DFT results

Task: estimate the r²SCAN on r²SCAN+rVV10 geometries result for a surface Ru atom (bonded to H and 9 Ru; level with the adsorbate-free surface's top heavy atom; one of 4 alike) beside reacted SiH3(NMe2) (split into C2H6NSi (on Ru) and 3 × H (on Ru)) on bare Ru(0001) (coverage 0.99 per nm²) (remark: other products may be lower).
Answer: ground-state q$_{Bader}$(Ru) 0.01 e and Bader charge on Ru in the core-hole state, including the charge of the hole -0.27 e